First-principles data

Within HSE06, NaAlCrF6 in No. 74 is found to have a calculated Eg (direct) of 3.93 eV.
Within r²SCAN, Zr2TiNi2Pd2As4 in No. 6 is found to have a shortest Ni–As bond length of 2.34 Å, a shortest Pd–As bond length of 2.52 Å, a shortest Ti–As bond length of 2.66 Å and a shortest Zr–As bond length of 2.67 Å.
Within r²SCAN, YAuZn2Al in Imm2 is found to have an unscreened Drude plasma energy of 6.02 eV, a smallest eigenvalue of the unscreened plasma frequency tensor of 5.62 eV, a ħω of the lowest plasmon of 13.15 eV, a plasmonic figure of merit −ε′/ε″ at 633 nm of 0.56, an αs (opaque sample) of 35 % and a luminous transmittance T_lum for a 10 nm thin film of 34 %.
Hf4MnRu5 in No. 123 was studied in r²SCAN, where its atomic volume equals 16.3 Å3/atom.
VRuRh6 in No. 123 was studied in r²SCAN, where its bulk modulus equals 274 GPa.
Y6MgS8 in Fm-3m was studied in r²SCAN, where its Y-site Vzz equals -1.08 ×10²¹ V/m², its EFG asymmetry parameter η at the Y site equals 0.22 and its Mg-site Vzz equals 0.00 ×10²¹ V/m².
LiPd6Be5 in Immm was studied in r²SCAN, where its volume-normalised absorption cross-section of a small spherical particle in water over 400–700 nm equals 20 μm²/μm³ and its volume-normalised absorption cross-section of a small spherical particle in water over 700–1350 nm equals 5.7 μm²/μm³.
AcMn2I8 in C2/m was studied in r2SCAN+U+rVV10, where its ΔHf equals -0.98 eV/atom.
Within r²SCAN, Sr3Pd4Si4 in No. 71 is found to have a L* (CIELAB colour) of 80, a CIE a* of -3, a b* (CIELAB color) of 10 and a chroma (C*ab) of 11.
Ca3SnSe4 in No. 65 was studied in r2SCAN+rVV10, where its electron effective mass me* along the c direction equals 0.35 m_e, its electron effective mass along a equals 0.37 m_e and its electron m* (∥ b) equals 0.84 m_e.
Cu3I4 in P-43m was studied in r2SCAN+rVV10, where its ΔHf equals -0.22 eV/atom.
Within r2SCAN+rVV10 shifted to the HSE06 gap, AgRhCl4 in No. 12 is found to have a calculated blueshift of the absorption onset from the bandgap of 0.39 eV, an absorption threshold for vertical transitions at α = 10 μm⁻¹ of 2.49 eV, a direct optical absorption coefficient α at λ = 589 nm of 0.00 per μm and an ideal PCE at 0.5 μm absorber thickness (direct transitions only) of 12.9 %.
Within r2SCAN+U shifted to the HSE06 gap, distorted infinite-layer CaFeO2 is found to have an ordinary refractive index at 589 nm of 2.13 and a refractive index at 589 nm for light polarized along c of 2.26.
Within r²SCAN, Sc7Pt2Se2 in No. 44 is found to have a DOS(EF) (with SOC) of 0.72 per eV per atom.
Within r²SCAN, ZnAlPS in R3m is found to have a VBM-referenced center of mass of the occupied S 3p partial DOS of -3.15 eV.
UPuO4 in R-3m was studied in r2SCAN+U, where its shortest U–O bond length equals 2.16 Å and its shortest Pu–O bond length equals 2.43 Å.
Within r²SCAN, CaAg2As2 in No. 139 is found to have an electronic density of states at the Fermi level N(EF) of 0.39 per eV per atom.
Within r²SCAN, ordered Mg2IrSn0.5Ge0.5 in No. 187 is found to have a 5d-projected local density of states at the Fermi level per eV per iridium atom of 0.40, a 5s-projected local density of states at the Fermi level per eV per tin atom of 0.032, a 5p-projected local density of states at the Fermi level per eV per tin atom of 0.43, a 4s-projected local density of states at the Fermi level per eV per germanium atom of 0.037 and a 4p-projected local density of states at the Fermi level per eV per germanium atom of 0.43.
VCrMn2 in No. 123 was studied in r²SCAN, where its total magnetic moment per atom equals 0.25 μ_B/atom.
Within r2SCAN+rVV10, CdMnIn4S8 in No. 81 is found to have a ΔHf of -0.80 eV/atom.
Pb6LaO7Cl in No. 12 was studied in r2SCAN+rVV10, where its rigidity modulus equals 14.0 GPa, its Young's modulus equals 36.4 GPa, its Poisson's ratio σ equals 0.30, its crystallographic density Dx equals 8.27 g cm⁻³, its inverse volume compressibility equals 27.1 GPa and its universal elastic anisotropy index equals 1.2.
ordered Ti3Ga0.5Al0.5 in No. 187 was studied in r²SCAN, where its Ga-site Vzz equals 0.20 ×10²¹ V/m², its EFG asymmetry parameter η at the Ga site equals 0.00, its magnitude of the Ga quadrupole coupling constant equals 0.835 MHz, its highest Ga NQR frequency equals 0.417 MHz, its Al-site Vzz equals 0.05 ×10²¹ V/m² and its EFG asymmetry parameter η at the Al site equals 0.00.
Within r2SCAN+U+rVV10, InCrBr2F in No. 123 is found to have a shortest Cr–F bond length of 1.95 Å, a shortest Cr–Br bond length of 2.73 Å and a shortest In–Br bond length of 3.36 Å.
NbPtGe in P-62m was studied in r²SCAN, where its Nb 4d orbital occupancy per atom equals 4.3, its band center ε_4d − EF of occupied Nb states equals -2.58 eV, its Pt 5d orbital occupancy per atom equals 8.9, its band center ε_5d − EF of occupied Pt states equals -4.37 eV, its Ge 4s orbital occupancy per atom equals 1.3 and its band center ε_4s − EF of occupied Ge states equals -10.19 eV.
Within r2SCAN+rVV10, BaNpSe3 in Pnma is found to have a ΔHf of -1.97 eV/atom.
Within r²SCAN, MgPt3O6 in No. 65 is found to have a C44 of 31.3 GPa, a C55 of 71.2 GPa and a C66 of 122 GPa.
Within r²SCAN, Sc2Mg2Cu2AgZn in No. 115 is found to have a volume-normalised absorption cross-section of a small spherical particle in water over 400–700 nm of 27 μm²/μm³ and a volume-normalised absorption cross-section of a small spherical particle in water over 700–1350 nm of 4.9 μm²/μm³.
Within r2SCAN+U, Cu5Mn2O10 in No. 2 is found to have a rigidity modulus of 37.9 GPa, a Young's modulus of 95.9 GPa, a Poisson's ratio σ of 0.26, a crystallographic density Dx of 4.94 g cm⁻³, an inverse volume compressibility of 60.7 GPa and a universal elastic anisotropy index of 1.5.
Sc2Au2GeSi in Pm was studied in r²SCAN, where its average Sc Bader charge equals 1.67 e, its average Au Bader charge equals -1.48 e, its average Ge Bader charge equals -0.30 e and its average Si Bader charge equals -0.07 e.
ordered AgGa0.25Al1.75 in No. 164 was studied in r²SCAN, where its rigidity modulus equals 30.9 GPa, its Young's modulus equals 83.7 GPa, its Poisson's ratio σ equals 0.35, its crystallographic density Dx equals 5.81 g cm⁻³, its inverse volume compressibility equals 94.6 GPa and its universal elastic anisotropy index equals 0.99.
Within r²SCAN, Ag3PuF8 in No. 12 is found to have a shortest Pu–F bond length of 2.22 Å and a shortest Ag–F bond length of 2.26 Å.
ordered Ba0.5Sr0.5MgSn in No. 164 was studied in r²SCAN, where its hyperbolic spectral bandwidth Δ(ħω) equals 0.00 eV and its average interband contribution to Im(ε) in the 800–2500 nm range equals 8.8.